Compound; Space group; System; Functional; Remark; Minimum indium-arsenic bond length at the dislocation core [Å]; max. In-As bond length (dislocation core) [Å]
InAs; F-43m; perfect screw dislocation, Burgers vector 1/2⟨110⟩, line along ⟨110⟩, core structure: shuffle set, in the middle of a six-membered ring, dipole array with cores 21 Å apart; DFT-r2SCAN; "not checked against measurements; the cell has little or no gap, so it may not be converged"; 2.59; 2.86